DFT results

| Compound | Space group | Theory | Result |
|---|---|---|---|
| tetragonal TiMo5Si4 (titanium molybdenum silicide) | P4/mmm, #123 | MACE-MPA-0 (machine-learned potential) | Voigt–Reuss–Hill shear modulus 64.75 GPa; Hill Young's modulus EH 175.3 GPa; c11 318.6 GPa; c12 144.0 GPa; c13 149.7 GPa; c33 279.1 GPa |
| monoclinic V4Se4BrCl3 | Cm, #8 | r2SCAN+D3(BJ) | Voigt–Reuss–Hill shear modulus 20.56 GPa; Hill Young's modulus EH 50.81 GPa; max. Γ phonon freq. (computed cell) 341.7 cm^-1; highest spin moment of any atom 1.974 μ_B; Hill-averaged Poisson ratio 0.235 |
| SrS2 | I4/mcm | r2SCAN meta-GGA | Voigt–Reuss–Hill shear modulus 31.42 GPa; Hill Young's modulus EH 78.68 GPa; c11 88.51 GPa; c12 54.41 GPa; c13 24.46 GPa |
| orthorhombic IrBiTe (iridium bismuth telluride) | Pca2_1, #29 | PET-MAD-S 1.6 (machine-learned potential) | Voigt–Reuss–Hill shear modulus 68.87 GPa; Hill Young's modulus EH 171.4 GPa; Hill-averaged Poisson ratio 0.245; polycrystalline longitudinal elastic wave velocity vl 4.062 km s⁻¹; transverse wave speed cT in a polycrystalline solid 2.362 km s⁻¹; ΘD (elastic) 271.6 K |
| rhombohedral bismuth scandate | R3c, #161 | PET-OMAD-S (machine-learned potential) | Voigt–Reuss–Hill shear modulus 44.77 GPa; Hill Young's modulus EH 117.4 GPa; c11 199.8 GPa; c12 110.3 GPa; c13 56.91 GPa; c33 129.8 GPa |
| trigonal Cu-Ag-Sn compound Cu2AgSn2 | P-3m1, #164 | PET-OMAD-S (machine-learned potential) | Voigt–Reuss–Hill shear modulus 11.25 GPa; Hill Young's modulus EH 32.22 GPa; c11 104.7 GPa; c12 80.60 GPa; c13 55.87 GPa; c33 115.3 GPa |
| orthorhombic SnSi5Ge4 | Imm2, #44 | PET-OMAD-S (machine-learned potential) | Voigt–Reuss–Hill shear modulus 42.59 GPa; Hill Young's modulus EH 106.7 GPa; max. Γ phonon freq. (computed cell) 395.5 cm^-1; mixing enthalpy with respect to Imm2 SnGe9 and Imm2 SnSi9 16.68 meV per atom; Hill-averaged Poisson ratio 0.252; theoretical Vickers hardness (Hv, empirical model) 6.431 GPa |
| cubic Co-Li-Sn compound Co2LiSn | Fm-3m, #225 | PET-OMat-S (machine-learned potential) | Voigt–Reuss–Hill shear modulus 59.33 GPa; Hill Young's modulus EH 153.0 GPa; c11 168.6 GPa; c12 97.56 GPa; c44 83.66 GPa; Hill-averaged Poisson ratio 0.290 |
| tetragonal Zr2Ni2GaSb (zirconium nickel gallium antimonide) | I-42d, #122 | DFT (PBEsol) | Voigt–Reuss–Hill shear modulus 80.08 GPa; Hill Young's modulus EH 201.6 GPa; c11 257.8 GPa; c12 81.15 GPa; c13 80.40 GPa; c33 253.5 GPa |
| orthorhombic Ga-Al-Bi compound GaAl2Bi3 | Pmn2_1, #31 | PET-OMat-S (machine-learned potential) | Voigt–Reuss–Hill shear modulus 20.69 GPa; Hill Young's modulus EH 52.32 GPa; Hill-averaged Poisson ratio 0.264; polycrystalline longitudinal elastic wave velocity vl 3.237 km s⁻¹; transverse wave speed cT in a polycrystalline solid 1.832 km s⁻¹; ΘD (elastic) 187.8 K |
| rhombohedral Zr2AlN (zirconium aluminum nitride) | R-3m, #166 | PET-OMAD-S (machine-learned potential) | Voigt–Reuss–Hill shear modulus 74.49 GPa; Hill Young's modulus EH 187.8 GPa; c11 251.2 GPa; c12 73.53 GPa; c13 72.15 GPa; c33 240.4 GPa |
| Ba2SrAu3O6 | C2/m | SevenNet-0 (machine-learned potential) | Voigt–Reuss–Hill shear modulus 10.04 GPa; Hill Young's modulus EH 28.19 GPa; max. Γ phonon freq. (computed cell) 542.4 cm^-1; mixing enthalpy with respect to R-3m BaAuO2 and R-3m SrAuO2 -0.633 meV per atom; Hill-averaged Poisson ratio 0.404; polycrystalline longitudinal elastic wave velocity vl 3.135 km s⁻¹ |
| TiW4 | I4/m | MACE-MPA-0 (machine-learned potential) | Voigt–Reuss–Hill shear modulus 116.8 GPa; Hill Young's modulus EH 309.4 GPa; c11 452.1 GPa; c12 221.8 GPa; c13 197.6 GPa; c33 503.2 GPa |
| rhombohedral CdSiF6 | R-3, #148 | AM05 | Voigt–Reuss–Hill shear modulus 22.73 GPa; Hill Young's modulus EH 52.01 GPa; c11 49.57 GPa; c12 -5.61 GPa; c13 18.96 GPa |
| Mg4GaNbO8 | F-43m | PET-MAD-S 1.6 (machine-learned potential) | Voigt–Reuss–Hill shear modulus 78.80 GPa; Hill Young's modulus EH 201.6 GPa; c11 230.5 GPa; c12 112.9 GPa; c44 95.90 GPa; Hill-averaged Poisson ratio 0.279 |
| cubic Mg-Sc-Ir-Sn compound MgScIrSn | F-43m, #216 | PET-OMat-S (machine-learned potential) | Voigt–Reuss–Hill shear modulus 38.02 GPa; Hill Young's modulus EH 102.8 GPa; c11 129.2 GPa; c12 109.2 GPa; c44 84.73 GPa; Hill-averaged Poisson ratio 0.352 |